Calculated properties

Within HSE06 hybrid DFT, the magnesium nitride (0001) surface (space group R-3c) (top layer N, then 3 Mg, from the bulk band edges) is found to have an ionization potential (IP) of 5.72 eV.
the Ir1 O6 Y3 (10-11) surface (space group R-3) (top layer half a plane of Ir, then O and O, from the bulk band edges) was studied in HSE06 hybrid DFT, where its ionization potential (IP) equals 5.53 eV.
Within HSE06 hybrid DFT, the B4 Bi1 Cr3 O12 (11-23) surface (space group R32) (top layer O (out of BO), then half a plane of B, Bi, half a plane of O, O, O (out of 3 O), half a plane of Cr, BO, 2 O, half a plane of O and Cr, from the bulk band edges) is found to have an ionization potential (IP) of 6.52 eV.
Within r2SCAN+U, the (10-11) surface of BaMgNiF6 (space group P-31c) (ending in F over F and Mg, from the bulk band edges) is found to have an ionization potential (IP) of 7.49 eV.
the Ca1 Nb2 O21 P6 (110) surface (space group C2/m) (top layer 2 O (out of 3 O), then O (out of 3 O) and 2 P, from the bulk band edges) was studied in HSE06 hybrid DFT, where its ionization potential (IP) equals 10.63 eV.
The (131) surface of Ta3O7F (space group Cmmm) (ending in half a plane of OF over 2 O, from the bulk band edges) was studied in HSE06 hybrid DFT, where its ionization potential (IP) equals 9.35 eV.
Within HSE06 hybrid DFT, the beta-calcium pentafluoroaluminate (001) surface (top layer F, then F and Al, from the bulk band edges) is found to have an ionization potential (IP) of 10.18 eV.
Within r2SCAN+U, the ordered Ba₀.₂₅Sr₀.₇₅CoO₃ (01-1) surface (space group P1) (top layer 2 Sr, then 2 O, from the bulk band edges) is found to have an ionization potential (IP) of 4.82 eV.